| Compound | Symmetry | Case | Method | Result |
|---|---|---|---|---|
| Li3Y2InF12 | C2/c | - | r²SCAN | modulus of elasticity in shear 33 GPa; modulus of elasticity in tension 88 GPa |
| HfTiON2 | Ibca | - | r2SCANh | V/N 12 Å³/atom |
| monoclinic Bi2GeSe5 | #15 | - | r2SCAN+rVV10 | formation energy -0.3 eV per atom |
| monoclinic iron chromium oxide Fe3CrO6 | #8 | transition: Curie | HSE06 fit to orders | Curie–Weiss temperature ΘCW from a spin-model fit to HSE06 energies of magnetic orders -1066 K |